When a surface Si atom (bonded to 4 Si; 2.9 Å below the surface's top heavy atom; one of 8 alike) of Si(100)-(2×1) slab with one NH₂ at the same end of every dimer in a row and one H at the opposite end is calculated with r²SCAN+rVV10, the min. Si-Si bond distance is 2.35 angstrom and the longest Si–Si bond length is 2.38 angstrom.